ReRu [P3m1] by DFT (PBEsol) -> formation energy per atom -0.06 eV per atom
Mg2AuCd [Fm-3m] by DFT (PBEsol) -> formation energy per atom -0.37 eV per atom
tetragonal ordered Ta0.5Nb0.5Ru [P4/mmm] by AM05 -> V/N 15.5 A^3/atom
orthorhombic ordered Hf0.25Ti0.75O2 [Pmmm], uniaxial strain ε = +1.6% along [010] by GFN1-xTB (tight binding) -> V/N 9.9 A^3/atom